Computed values

ordered Ga0.2Al0.8P [I-4, No. 82] by TM → ΔHf -0.50 eV per atom
Cu2HgSiSeS2Te [Cm, No. 8], -1.5% uniaxial strain along [100] by HSE06 → volume 22.3 Å3/atom
Fr2AgBiBr5Cl [I4mm, No. 107] by r²SCAN → D_calc 5.520 g/cm³, mean nearest-neighbor separation 3.025 Å, a-axis length 8.045 Å, c-axis lattice parameter 11.13 Å, average distance from Cl to its 2 nearest neighbors 2.717 Å, average distance from Br to its 2 nearest neighbors 2.846 Å
K2CsOBr [P4/mmm, No. 123] by MACE-MPA-0 (machine-learned potential) → ΔHf -1.40 eV per atom
SnReS2Se2 [P-6m2] by r²SCAN+rVV10 → D_calc 6.747 g/cm³, mean nearest-neighbor separation 2.557 Å, a-axis length 3.493 Å, c-axis lattice parameter 12.28 Å, mean Re-site bond distance (CN = 6) 2.526 Å
ZrPtCoAl [F-43m, No. 216] by HSE06 (remark: not the ground state) → volume 15.7 Å3/atom
CdHgZn2Se4 [Cm, No. 8], -1% uniaxial strain along [100] by GGA-PBEsol → calculated band gap 0.33 eV
NaAuP2 [Cm, No. 8] by MACE-MPA-0 (machine-learned potential) → ΔHf -0.29 eV per atom